First-principles data

formula & space group & functional & remark & formation energy [eV/atom] \\
\hline
RuInSn & P4/mbm & MACE-MPA-0 (machine-learned potential) & - & -0.10 \\
SnC & R$\bar{3}$m, No. 166 & PET-MAD-S 1.6 (machine-learned potential) & - & 0.76 \\
ZnCa$_2$BaSe$_4$ & Cmcm, No. 63 & MACE-MPA-0 (machine-learned potential) & - & -1.68 \\
SnSr$_2$O$_4$ & P4$_2$/ncm, No. 138 & WC & - & -2.63 \\
Hf3ZrTi4Al6 & Imm2 & GGA-PBEsol & - & -0.42 \\
VZn5Pt3 & Imm2 & GGA-PBEsol & - & -0.38 \\
SrSe$_3$ & P$\bar{4}$2$_1$m, No. 113 & r²SCAN & - & -1.13 \\
PdIrBaO$_6$ & P312, No. 149 & GGA-PBEsol & - & -1.17 \\
ordered HgSe$_{0.2}$Te$_{0.8}$ & I$\bar{4}$, No. 82 & PET-MAD-S 1.6 (machine-learned potential) & - & -0.22 \\
Si5CGe4 & Cm & r²SCAN & doubtful: it includes the strain energy of another functional's geometry & 0.19 \\
AlTiBr$_5$Cl & P1, No. 1 & MACE-MPA-0 (machine-learned potential) & - & -1.26 \\
Zn$_2$Au$_2$Ti & Cmcm, No. 63 & HSE & doubtful: it includes the strain energy of another functional's geometry & -0.28 \\